Simulation summary

Within PET-MAD-S 1.6+D3(BJ) (machine-learned potential), La3YCu4S4Te4 (space group P1) is found to have a transverse speed of sound in a polycrystal of 2.240 km/s and an elastic Debye temperature of 262.8 K.

Within DFT-PBEsol, substitutional Se on the Cl site (site 5 of 6) in Li2AgMnCl6 (space group P1) (5.56% Se substitution) is found to have a net spin moment of the cell of 11 μB and a largest spin moment on one atom of 3.612 μB.

an In2Sn5(100) slab (space group Immm) (6.7 Å thick film) was studied in DFT (r2SCAN) (remark: doubtful), where its density of states within about 0.2 eV of the Fermi level equals 0.429 states/eV per atom.

Within rVV10, a neutral Zr interstitial in HfZrTiTe6 (space group P3m1) (36-atom cell) is found to have a density of states within about 0.4 eV of the Fermi level of 0.515 states/eV per atom.

A neutral Ge antisite on the Au site (site 4 of 7) in Au14CuGe (space group Amm2) (calculated in a cell of 32 atoms) was studied in OFR2, where its density of states within about 0.4 eV of the Fermi level equals 0.328 states/eV per atom.

YSc2GaC (space group P4/mmm) was studied in DFT (r2SCAN), where its lattice constant a equals 4.507 Å, its lattice constant c equals 4.807 Å, its density equals 4.431 g/cm³, its mean distance to the nearest neighbour equals 2.470 Å and its mean distance from Ga to its 12 nearest neighbours equals 3.259 Å.

A (100) film of Au2Ag12In5 (around 13 Å in thickness, indices relative to the ordered structure's axes, outermost In exchanged for Al) was studied in DFT (r2SCAN), where its work function equals 4.3 eV.

Within r2SCAN+D3(BJ)-ATM, a neutral vacant Cs site in Cs2ReFBr5 (space group I4mm) (36-atom supercell, referenced to the pure elements) (remark: not the ground state) is found to have a formation energy of 4.9 eV.

Within r2SCAN+SOC, a PbClBr(110) slab (space group Pnma) (7.8 Å thick film) (remark: doubtful: it includes the strain energy of another functional's geometry) is found to have a surface energy of 0.2 J/m².

The (11-20) facet of hafnium indium carbide (Hf2InC) (space group R3m) (9.8 Å thick film) was studied in hybrid DFT (HSE06), where its work function equals 3.4 eV.

Within hybrid DFT (HSE06), substitutional Sb on the Si site (5-fold site) in Ba2Al4Si3Ge (space group C222) (1 of 9 replaced) is found to have a substitution energy of -0.1 eV.

Within hybrid DFT (HSE06), a Ba2LaRhO6(110) slab (space group Fm-3m) (9.0 Å thick film) is found to have a work function of 4.3 eV.

Mg2HfZrRh4 (space group P4/mmm) was studied in OFR2, where its density of states within about 0.4 eV of the Fermi level equals 0.312 states/eV per atom.

The (100) surface of YScTe (space group P4/nmm) (10.5 Å film) was studied in hybrid DFT (HSE06), where its density of states within about 0.2 eV of the Fermi level equals 0.587 states/eV per atom.

Within DFT-PBEsol, a RbVBr3(10-10) slab (space group P63/mmc) (19.0 Å thick film) is found to have a surface energy of 0.1 J/m².

Substitutional Se on the S site (3-fold site) in AgAuS2 (space group P21/c) (12.5% Se substitution) was studied in evGW@r2SCAN (remark: doubtful: the k-points may have missed a band edge, or a crossing of bands), where its calculated widest gap near the Fermi level equals 1.417 eV and its calculated gap between filled and empty levels equals 1.417 eV.

Within optB88-vdW, Sn2HfZrS6 (space group Pmc21) (remark: doubtful: it includes the strain energy of another functional's geometry) is found to have an energy of mixing from SnZrS3 and SnHfS3 in the Pnma structure of 0.053 meV/atom.

The (10-10) surface of Ti5V7 (space group P-3m1) (8.6 Å film) was studied in MEAM (force field), where its surface energy equals 2.7 J/m².

Substitutional Ba on the Sr site in alpha-strontium metatantalate (1 of 4 replaced) was studied in DFT (r2SCAN), where its calculated widest gap near the Fermi level equals 3.712 eV and its calculated gap between filled and empty levels equals 3.712 eV. In experiments on undoped SrTa2O6 (orthorhombic, Pnma), the band gap is 4.4 eV.

Within PET-OMat-S (machine-learned potential), a neutral Ga-on-Al antisite (site 1 of 3) in InGaAl3P5 (space group Cm) (30-atom cell, from the pure elements) is found to have a formation energy of 0.4 eV.

Substitutional Al on the Zn site (next to 10 Zn) in MgHfZn11 (space group P-1) (1 of 22 replaced) was studied in PET-OMat-S (machine-learned potential), where its substitution energy equals 0.1 eV.

Within PBE0, neutral interstitial Cu in TiAgF6 (space group P-1) (calculated in a cell of 32 atoms) (remark: doubtful) is found to have a calculated widest gap near the Fermi level of 2.022 eV and a net spin moment of the cell of 1 μB.

Within DFT (r2SCAN), CoIr2Ni3GeSi5 (space group Pmm2) is found to have a formation energy of -0.4 eV per atom.

SrPtAl2Si (space group I4mm) was studied in SCAN+rVV10, where its density of states within about 0.2 eV of the Fermi level equals 0.341 states/eV per atom.